Within HSE, BaO₆Pt₂Sr (P31m, no. 157) is found to have a calculated least direct gap of 3.72 eV. Within HSE, BiGa₂LaO₆ (Cmc2₁, no. 36) is found to have a calculated least direct gap of 4.80 eV. Within HSE, BiO₄Sc (P2/c, no. 13) is found to have a calculated least direct gap of 2.65 eV and a calculated band gap with spin-orbit coupling of 2.67 eV. GeH₁₆S₁₆Zn₇ (C2, no. 5) was studied in HSE, where its calculated least direct gap equals 3.61 eV and its calculated band gap with spin-orbit coupling equals 3.57 eV. Ba2IrO5 (Pnma) was studied in HSE, where its calculated least direct gap equals 2.08 eV. Within HSE, SrIrO4 (Pbcn) is found to have a calculated least direct gap of 2.10 eV. Within HSE, LaP (P6₃/mmc, no. 194) is found to have a calculated least direct gap of 0.30 eV, a calculated band gap with spin-orbit coupling of 0.26 eV, a density of 4.96 g/cm³ and an energy above competing phases of 233 meV/atom. In the lab, LaP (cubic, Fm-3m) shows a density of 5.18 g/cm³. Within HSE, H₂Mg₃Mo₂N₈W₂ (P3̄m1, no. 164) is found to have a calculated least direct gap of 2.32 eV and a calculated band gap with spin-orbit coupling of 0.93 eV. H₈Si₉C₄O₁₅F₆ (P1, no. 1) was studied in HSE, where its calculated least direct gap equals 5.48 eV. As₂MgO₆ (P3̄1m, no. 162) was studied in HSE, where its calculated least direct gap equals 5.62 eV, its calculated band gap with spin-orbit coupling equals 5.47 eV, its density equals 5.02 g/cm³ and its energy above competing phases equals -38 meV/atom. Al₅AsO₁₂SiSr₄ (I4̄, no. 82) was studied in HSE, where its calculated least direct gap equals 2.25 eV and its calculated band gap with spin-orbit coupling equals 2.19 eV. Within HSE, SiC (Pm-3n) is found to have a calculated least direct gap of 3.05 eV. Measurements on SiC (3C, F-43m) find a smallest direct gap of 6.0 eV (298 K).